{"formula": "fluorite-type LuH2", "sg": "Fm-3m", "case": "-3% biaxial strain in the (001) plane, other dimensions held", "xc": "r2SCAN", "average DOS within approximately ±0.2 eV of the Fermi level [states/eV per atom]": 0.175, "average Fermi velocity [10⁵ m/s]": 7.812, "strain energy per atom [meV per atom]": 15.56, "⟨σ_∥⟩ (tension positive) [GPa]": -7.356}